Calculations on a C atom (in C6H19GaHfN3O2; bonded to 3 H and N; one of 6 alike) of the adsorbed product of the step Ga-O-H* + Hf(NMe2)4 → Ga-O-Hf(NMe2)3* + HNMe2 (earlier: GaMe3 binds at O-H and loses Me as CH4, then H2O replaces the grafted group's Me with OH, releasing CH4 (twice)) on SiO2(101) (α-cristobalite, single SiOH: 4.9 nm⁻²) (adsorbed at a surface density of 0.61 × 10¹⁴ per cm²) with HSE06 ΔSCF on r²SCAN+rVV10 geometries (remark: its lab check passed, but had no case like this; the product may have lower forms) yield a C 1s binding energy (referenced to the vacuum level of the adsorbate-free surface, calibrated to one measured line) of 291.21 eV. With RPBE ΔSCF on r²SCAN+rVV10 geometries, we obtain for a C atom (bonded to H, 2 C and Co; one of 5 alike) of intact adsorbed CoCp(CO)2 on (2×2)-O_hcp/Ru(0001) at θ_O = 0.25 (adsorbed at a surface density of 0.99 × 10¹⁴ per cm²) (remark: its lab check passed, but had no case like this) a C 1s BE (vs. EF, one-point calibration to experiment) of 284.50 eV. With RPBE ΔSCF on r²SCAN+rVV10 geometries, we obtain for a C atom (bonded to 3 H and C) of intact adsorbed BuSH on Mo(110)-(2×1) with 0.5 ML of O in threefold hollow sites (adsorbed at a surface density of 0.89 × 10¹⁴ per cm²) (remark: its lab check passed, but had no case like this; at best metastable, as a reacted form is lower; the hole is probably overscreened in this small cell) a C 1s BE (vs. EF, one-point calibration to experiment) of 284.67 eV. Calculations on a C atom (in C6H10; bonded to 2 H and 2 C; one of 2 alike) of reacted 3-hexyne (turned into C6H10Cl (with Cl from the slab, on Si)) on Cl-covered Si(100)-p(2×1) with all dimers doubly occupied (one Cl per dimer Si) (adsorbed at a surface density of 0.85 × 10¹⁴ per cm²) with r²SCAN ΔSCF on r²SCAN+rVV10 geometries (remark: other products may be lower) yield a C 1s binding energy (referenced to the vacuum level of the adsorbate-free surface, calibrated to one measured line) of 290.06 eV.